DFT results

crystal  space group  case  measured  theory  remark  result
NiAs-type MnSe  -  +2% biaxial strain in (0001), no Poisson relaxation  -  PET-OMat-S (machine-learned potential)  -  lowest optical phonon frequency at Γ (imaginary shown as negative) 118.3 1/cm
zinc blende GaSb  F-43m, no. 216  -  Poisson's ratio = 0.3 (sphalerite), microindentation hardness = 4.48 GPa, longitudinal speed of sound = 4.3 km/s, transverse speed of sound = 2.52 km/s, Debye temperature = 265 K  r2SCAN  -  ν_VRH 0.245; Vickers hardness (empirical model) 4.810 GPa; polycrystalline P-wave velocity 4.137 km/s; transverse sound velocity vt of the polycrystalline aggregate 2.404 km/s; elastic Debye temperature θD 258.9 K
C3HfTa2  Immm, no. 71  -  -  PBEsol  -  electronic density of states near the Fermi level (within about 0.2 eV) 0.278 states/eV per atom
F4Hg2NiO  Cmc2_1, no. 36  -  -  r2SCAN  -  magnetic moment per atom 0.25 μB/atom
4H-CSi  -  -  -  r2SCAN  doubtful: it includes the strain energy of another functional's geometry  structural energy difference relative to the R3m form -522.3 meV atom⁻¹
In3SbTe6  R3m, no. 160  -  -  r²SCAN+rVV10  -  electronic density of states near the Fermi level (within about 0.2 eV) 0.204 states/eV per atom
CsFeZn3F9  P-6c2  -  -  r2SCAN  -  magnetic moment per atom 0.29 μB/atom
Cd4SSe2Te  Pm, no. 6  -1.5% [010] uniaxial strain  -  PBE  -  elastic strain energy 1.030 meV atom⁻¹; uniaxial stress (+ tensile, − compressive) -0.628 GPa
Ge5Si3  Cm, no. 8  biaxially strained by +1% in the (001) plane  -  GFN1-xTB (tight binding)  -  calculated lowest direct band-gap energy E_dir 0.330 eV
AlAs5Ga2In2  C2, no. 5  -  -  PBEsol+D3(BJ)  doubtful: the gap is so narrow that the bands may be inverted  hole effective mass mh* harmonically averaged over directions 0.064 m_0
GeSiO4  P21  -0.5% biaxial strain in the (001) plane  -  rVV10  doubtful: it includes the strain energy of another functional's geometry  elastic strain energy -0.680 meV atom⁻¹
CdMgSe2  R3m, no. 160  -  -  HSE06@PBE  -  calculated lowest direct band-gap energy E_dir 2.048 eV
MoSSeTe2V  P3m1, no. 156  at 1.5 GPa  -  PBE+D3(BJ)  -  unit-cell parameter a 3.342 angstrom; c lattice constant 25.20 angstrom; D_calc 6.992 g/cc; average nearest-neighbour interatomic distance 2.519 angstrom; d_min(Mo–first shell) 2.416 angstrom; longest Mo–neighbour distance in the first coordination sphere 2.713 angstrom
Cd7HgS6Se2  Cm, no. 8  -  -  r2SCAN  -  calculated electronic band gap 1.03 eV
CdGeIn2O4  P-3m1, no. 164  -  -  LDA  doubtful: it includes the strain energy of another functional's geometry  E_f -1.10 eV per atom
NaYbSe2  R-3m  -1% uniaxial strain along [1-100]  -  PBE  -  mean transverse strain ε_trans 0.245 %